DFT results

According to rev-vdW-DF2, AlMe2(OiPr) adsorbed on bare Ru(0001) (coverage 0.99 per nm², intact) (remark: at best metastable, as a reacted form is lower in r2SCAN+rVV10) has a shortest Al(adsorbate)-Ru(surface) bond length of 2.54 Å. According to rev-vdW-DF2, AlHCl2 adsorbed on Al-terminated RuAl(100) has a shortest adsorbate-to-substrate Al–Ru bond distance of 2.49 Å, a shortest adsorbate-surface Al-Al bond length of 2.52 Å, a shortest adsorbate-to-substrate Cl–Al bond distance of 2.62 Å, a shortest adsorbate-to-substrate H–Al bond distance of 1.78 Å, an intramolecular Al–Cl bond length of the adsorbed species of 2.22 Å and an intramolecular Al–H bond length of the adsorbed species of 1.73 Å.